1. freestanding (001)-oriented HfO₂ thin film 6 cation layers thick, cut from the ferroelectric orthorhombic Pca2_1 phase, polar axis c, with 1 × (F⁻ added on the positive face and H⁺ added on the negative face) per 26 Å² cell: r2SCAN on r2SCAN+rVV10 geometries (remark: not checked against measurements) surface energy σ (mean of both faces, relative to the crystal and free HF at 0 K) 1.28 J/m², energy above the monoclinic bulk (space group P21/c), with HF referenced to the free molecule at 0 K 410.5 meV per cation, energy of the parent bulk crystal relative to the bulk monoclinic (P21/c) phase 61.7 meV per cation
2. reaction H₂O* + Cl* → HCl* + OH* on Si-terminated CoSi₂(111): harmonic transition-state theory on r2SCAN+rVV10//rev-vdW-DF2 (remark: the same calculation in rev-vdW-DF2 missed its lab check on barriers; a lower minimum lies just before the saddle; no saddle was found on the path) log10 of the forward rate constant in s⁻¹ at 200 °C, per site at unit coverages 9.9, log10 of the forward rate constant in s⁻¹ at 300 °C, per site at unit coverages 10.8, log10 of the forward rate constant in s⁻¹ at 400 °C, per site at unit coverages 11.4